Cd2TeS in Pna21 was studied in HSEsol, where its magnetic moment equals 0.00 Bohr magnetons per atom. Within r²SCAN+U, with Eu²⁺ and U = 5 eV, Eu<sub>4</sub>As<sub>2</sub>O in I4/mmm is found to have a lowest-lying empty 4f level position calculated with r2SCAN + Hubbard U of 8.9 eV and a top of the occupied 4f states (r2SCAN+U) of -1.1 eV.